Simulation summary

| Crystal | System | Method | Remark | Chain tilt with respect to the substrate normal [degrees] |
|---|---|---|---|---|
| bare WC(0001), ending in W | ordered monolayer of the phosphonic acid C4H11O3P (R-PO(OH)2 → RPO3H* + ½ H2, R = butyl), 3.42 molecules per nm², 1 per cell | rev-vdW-DF2 | this kind of calculation missed its lab check; such tilts were far too large | 52 |
| clean TiC(100) surface | ordered monolayer of the carboxylic acid C9H18O2 (R-COOH → RCOO* + ½ H2, R = octyl), surface density 5.36 molecules per nm², 1 in each cell | rev-vdW-DF2 | this kind of calculation missed its lab check; such tilts were far too large | 25 |
| bare Ag(111) | ordered monolayer of the amine C10H6F17N (R-NH2 → RNH2*, R = 1H,1H,2H,2H-perfluorodecyl), 2.32 molecules per nm², 1 per cell | rev-vdW-DF2 | this kind of calculation missed its lab check; such tilts were far too large | 56 |
| clean GaN(10-10) surface | ordered monolayer of the amine C18H39N (R-NH2 → RNH2*, R = octadecyl), surface density 3.04 molecules per nm², 1 in each cell | rev-vdW-DF2 | this kind of calculation missed its lab check; such tilts were far too large; protons moved, so the layer isn't quite the equation's product | 58 |
| Si(111) with every atop Si site capped by one H atom | ordered monolayer of the alkene C8H3F5 (Si-H* + R-CH=CH2 → Si-CH2CH2R*, R = pentafluorophenyl), surface density 2.61 molecules per nm², 1 in each cell | rev-vdW-DF2 | this kind of calculation missed its lab check; such tilts were far too large | 20 |
| clean Al(111) | ordered monolayer of the carboxylic acid C13H26O2 (R-COOH → RCOO* + ½ H2, R = dodecyl), surface density 4.84 molecules per nm², 1 in each cell | rev-vdW-DF2 | this kind of calculation missed its lab check; such tilts were far too large | 35 |
| clean NiAl(110) surface | ordered monolayer of the thiol C4H10S (R-SH → RS* + ½ H2, R = butyl), surface density 4.33 molecules per nm², 1 in each cell | rev-vdW-DF2 | this kind of calculation missed its lab check; such tilts were far too large | 51 |